r2SCAN meta-GGA gives the Mo-Mo contact between bcc (110) faces with interfacial Si at 7.1 at/nm² (listed from the bottom up, close-packed rows parallel) (remark: this method missed its lab check; an idealized interface; the parted faces rebuild; a lower structure may exist) a work of separation (at the weakest cut) of 4.74 J/m². r2SCAN meta-GGA predicts that the Σ83(735)[112̄] symmetric tilt grain boundary in fcc gold (remark: not checked against measurements) has a work of separation of 1.64 J/m². r2SCAN meta-GGA predicts that the fcc copper (001) junction containing 7 nitrogen atoms per square nanometre at the interface (listed from the bottom up, close-packed rows parallel) (remark: this method missed its lab check; an idealized interface) has a work of separation (at the weakest cut) of 1.86 J/m². DFT (PBEsol) predicts that the Σ13 [1̄11] symmetric tilt grain boundary with (431) boundary planes in NiAl (CsCl structure) (remark: not checked against measurements) has a work of separation of 2.92 J/m².